DFT (r2SCAN) run on Bi2O6SnZr (R3, No. 146) finished: E_form = -1.91 eV atom⁻¹
DFT (PBEsol) run on Ag2HfO4Rb2 (C222, No. 21) finished: computed smallest direct gap = 1.245 eV
SG4 run on Al7As3Bi2P2 (R3m, No. 160), +1.6% isotropic strain within the (0001) plane finished: average volume per atom = 24.7 Å³/atom
DFT (PBEsol) run on BiNaS2 (Pmmn, No. 59) finished: average volume per atom = 23.3 Å³/atom
DFT (r2SCAN) run on Ni9Sb2Zn (P4/mmm, No. 123) finished: K_0 = 188 GPa
hybrid DFT (HSE06) run on B2In2TiV3 (P3m1, No. 156) finished: computed electronic band gap = 0.00 eV
DFT (r2SCAN) run on C7H5Cl2NO2 (P-1, No. 2) finished: mean electronic dielectric constant ε_∞ = 3.005, mean long-wavelength refractive index = 1.733
DFT (r2SCAN) run on InTe4Ti2 (P2/m, No. 10) (remark: doubtful) finished: D(E) averaged from about 0.2 eV below to about 0.2 eV above E_F = 0.676 states/eV per atom